First-principles data

We ran HSE06 on FrRb2Br3 (P-3m1) and found that its lattice constant a is 5.045 Å, its unit-cell parameter c is 12.43 Å, its D_calc is 3.841 g/cm3, its mean nearest-neighbour distance is 3.545 Å and its shortest interatomic distance is 3.513 Å.

When Sn4PtS3Se7 (Cm) is calculated with r2SCAN (remark: doubtful: differences from other cells or methods may come from unequal k-meshes, smearings or other settings), the conduction-band effective mass is 0.64 m0.

When a Ti4TaN4(100) slab (I4/m) (d_slab = 10.0 Å) is calculated with HSE06, the density of states within about 0.2 eV of the Fermi energy is 0.318 states/eV per atom.

We ran HSE06 on ordered CdSe0.625Te0.375 (P3m1) and found that its computed largest gap near EF is 0.930 eV and its computed HOMO-LUMO gap is 0.930 eV.

We ran PBEsol on a cobalt substitutional on iridium in IrRh7 (Fm-3m) (1 out of 4) and found that its lattice constant a is 7.554 Å, its mean dopant-site bond length (CN = 12) is 2.658 Å and its volume change per atom is -0.701 %.

When ScNbGe (I4/mmm) is calculated with PET-MAD-S 1.6 (machine-learned potential), the single-crystal elastic constant C11 is 123.0 GPa, the single-crystal elastic constant C12 is 124.6 GPa, the single-crystal elastic constant C13 is 52.47 GPa, the single-crystal elastic constant C33 is 198.0 GPa and the single-crystal elastic constant C44 is 54.49 GPa.

When ScAl5As5Se (P1) is calculated with SOGGA, the computed band gap is 0.00 eV.

When In5Ge (Cmmm) is calculated with BEEF-vdW, the density of states within about 0.2 eV of the Fermi energy is 0.448 states/eV per atom.

When a neutral O interstitial in RuRh4 (C2/m) (30-atom cell, Rh-rich) is calculated with r2SCAN, the formation energy is 1.04 eV.

When a platinum substitutional on molybdenum in TaMoN (P4/nmm) (1 out of 8) is calculated with MACE-MPA-0 (machine-learned potential), the ΔE_sub is 0.75 eV.

When a neutral cadmium vacancy (site 1 of 4) in Cd4Zn3S6Se (R3m) (supercell size: 42 atoms, reference: pure elements) is calculated with r²SCAN+D3(BJ) (remark: doubtful: it includes the strain energy of another functional's geometry), the formation energy is 4.40 eV.

We ran r2SCAN on a HfNb2N(100) slab (P4/nmm) (d_slab = 4.9 Å) and found that its density of states within about 0.2 eV of the Fermi energy is 0.687 states/eV per atom.

We ran HISS on a ZrAuGa(11-20) slab (P-6m2) (d_slab = 8.7 Å) (remark: doubtful: it includes the strain energy of another functional's geometry) and found that its surface energy per unit area is 1.94 J m⁻².

We ran optB88-vdW on Co2HfSi2 (I4/mmm) and found that its density of states within about 0.4 eV of the Fermi energy is 0.555 states/eV per atom.

We ran vdW-DF2 on a selenium substitutional on bismuth in Sr3Bi2 (R-3c) (1 out of 12) (remark: doubtful: the moment doesn't fit the electron count, so bands are partly filled on this k-mesh) and found that its cell spin magnetic moment is 0.779 μ_B and its largest on-site spin moment is 0.021 μ_B.

When an arsenic substitutional on carbon (site 4 of 7) in GeSi7C7Sn (R3m) (As doping level: 14.3%) is calculated with r²SCAN+SOC, the density of states within about 0.4 eV of the Fermi energy is 0.160 states/eV per atom.

When KIrS2 (P-3m1) is calculated with PBEsol, the single-crystal elastic constant C13 is 39.03 GPa, the single-crystal elastic constant C33 is 111.5 GPa, the single-crystal elastic constant C44 is 31.02 GPa, the Hill-averaged Poisson ratio is 0.273, the polycrystalline longitudinal elastic wave velocity vl is 4.646 km/s and the vt (polycrystal) is 2.598 km/s.

We ran HSE06 on Mg2GaGe (P2_1/m) and found that its density of states within about 0.2 eV of the Fermi energy is 0.177 states/eV per atom.

We ran LDA on a SrSn2Ge2(10-11) slab (P-3m1) (d_slab = 10.6 Å) (remark: doubtful: it includes the strain energy of another functional's geometry) and found that its surface energy per unit area is 0.62 J m⁻².

When B2 SmTl is calculated with HSE06, the computed band gap is 0.00 eV.

We ran HSE06 on Sc4IrCu2In (R-3m) and found that its density of states within about 0.2 eV of the Fermi energy is 0.495 states/eV per atom.

When a Ba2IrO3(001) slab (Immm) (d_slab = 13.3 Å) is calculated with r2SCAN, the mean nearest-neighbour distance is 2.250 Å, the geometric slab thickness excluding atomic radii is 10.87 Å and the shortest interatomic distance is 1.942 Å.

We ran HSE06 on Gd substituting for Rh in Rh (Fm-3m) (1 in 27) and found that its ΔE_sub is -0.68 eV.

We ran PBEsol on a VMo4(010) slab (C2/m) (d_slab = 8.7 Å) and found that its density of states within about 0.2 eV of the Fermi energy is 0.863 states/eV per atom.

We ran PBE0 on a neutral vanadium self-interstitial in BeV2O6 (C2) (supercell size: 36 atoms) and found that its computed largest gap near EF is 3.058 eV, its computed HOMO-LUMO gap is 3.058 eV and its cell spin magnetic moment is 5 μ_B.

We ran HSE12 on a (101) slab of LaPdBi2 (film thickness ~8 Å, plane indexed on the ordered lattice) and found that its computed band gap is 0.00 eV.

When Cd2SiGeP3As (P1) is calculated with PBEsol, the compression modulus is 74 GPa.

When Hf2PSe (R3m) is calculated with r2SCAN, the lattice constant a is 3.642 Å and the unit-cell parameter c is 19.60 Å.

We ran LDA on Ca3Sn5 (Cmcm) and found that its computed band gap is 0.00 eV.

We ran r2SCAN on a nitrogen substitutional on oxygen in K2RuO2F4 (C2/m) (1 out of 8) and found that its lattice constant a is 9.681 Å, its b is 5.933 Å, its unit-cell parameter c is 4.624 Å, its average distance from the impurity site to its closest neighbour is 1.656 Å and its volume change per atom is 1.181 %.

We ran r²SCAN+rVV10 on a NiAgCu5(11-20) slab (R3m) (d_slab = 5.2 Å) and found that its computed band gap is 0.00 eV.

We ran r²SCAN+D3(BJ)-ATM on a HfRuSi(100) slab (Pnma) (d_slab = 9.5 Å) and found that its surface energy per unit area is 3.05 J m⁻².